Computed values

triclinic InBiTa2O8 (P-1)
functional: LDA
remark: doubtful: it includes the strain energy of another functional's geometry
ΔH_mix relative to BiTaO4 (P-1) and InTaO4 (P-1): 0.444 meV atom⁻¹